DFT results

Calculations on the Se_Ni (q = 0) defect (4-fold site) in AgNi5Se8 [I-4m2] (periodic cell with 28 atoms) with r2SCAN+rVV10 yield a near-Fermi-level density of states (DOS, window half-width ≈ 0.4 eV) of 0.550 states/eV per atom.
Calculations on the (11-20) surface plane of InSn [P-6m2] (4.9 Å thick layer) with GGA-PBEsol (remark: doubtful: the cells may differ in a second way, such as a distortion that only some of them made, so their differences needn't come from the stated change) yield a surface energy σ of 0.49 J m⁻².
Calculations on Ag3Cu2Rh4 [Immm] with r²SCAN yield a R at 589 nm of 68.19 %, an optical constant n at 589 nm of 2.836, an absorption index k at 589 nm of 4.577, an optical constant n at 193 nm of 0.905 and an absorption index k at 193 nm of 1.668.
With HSE, we obtain for PdRh4Ti5 [P4/mmm] (remark: doubtful: it includes the strain energy of another functional's geometry) a formation energy from the elements of -0.84 eV per atom.
With r2SCAN+rVV10, we obtain for the Pd_Ni defect in LaNiP [P63/mmc] (1 in every 12 substituted) a substitutional energy of -0.41 eV.
Calculations on lacunar spinel GeSe8V4 with BLYP yield a net magnetic moment μ of 0.33 μB/atom.
Calculations on CaAlAsO [P63mc] with r²SCAN yield an effective mass of electrons of 0.32 m0.
Calculations on a neutral La vacancy in CaLa2SnN [P4/mmm] (30-atom cell, from the pure elements) with r2SCAN-L (remark: doubtful: it includes the strain energy of another functional's geometry) yield a defect formation enthalpy ΔH_f of 1.17 eV.
Calculations on Ir9V2Zn [P4/mmm] with LDA yield a near-Fermi-level density of states (DOS, window half-width ≈ 0.4 eV) of 0.791 states/eV per atom.
With AM05, we obtain for LaMn4Se8 [R-3m] a near-Fermi-level density of states (DOS, window half-width ≈ 0.4 eV) of 0.735 states/eV per atom, a DOS spin polarization near E_F of -38.73 % and a maximum local spin moment of 2.461 Bohr magnetons.
Calculations on the (001) surface of ScNbGe [P4/nmm] (7.4 Å film) with HSE (remark: doubtful: it includes the strain energy of another functional's geometry) yield a surface energy σ of 1.13 J m⁻².
Measurements on TiO2 (rutile, P42/mnm) find a mean surface energy of 2.2 J/m² (calorimetry). Calculations on the (001) surface plane of rutile titanium(IV) oxide (5.9 Å thick layer) with GGA-PBEsol yield a surface energy σ of 1.10 J m⁻².
Calculations on the Fr_i (q = 0) defect in AtFrMnO6 [P312] (periodic cell with 27 atoms) with r2SCAN+rVV10 (remark: not the ground state) yield a M_tot per cell of 8 Bohr magnetons and a maximum local spin moment of 2.486 Bohr magnetons.
Calculations on the V_Sc (q = 0) defect (site 1 of 6) in MgNSc3 [P1] (30-atom host supercell, chemical potentials taken from the elemental phases) with GGA-PBEsol yield a defect formation enthalpy ΔH_f of 3.21 eV.
With r²SCAN, we obtain for the (101) surface of Sc4Zn [I4/mmm] (6.4 Å film) a mean nearest-neighbour (NN) spacing of 2.829 Å, a slab thickness between the outermost nuclei of 4.999 Å and a shortest interatomic contact of 2.577 Å.
With r²SCAN, we obtain for the N_O defect (4-fold site) in Ba2NaO9Ta3 [P-3m1] (1 in every 18 substituted) a substitutional energy of 2.43 eV.